Simulation summary

formula  symmetry  system  theory  remark  result
Bi4PO4I  C2/m  -  PBE+D3  doubtful: the gap is so narrow that the bands may be inverted  me* 0.13 mₑ
AgCuIn  I4mm  +0.5% uniaxial strain along [001]  PBEsol  -  volume 16.5 A^3/atom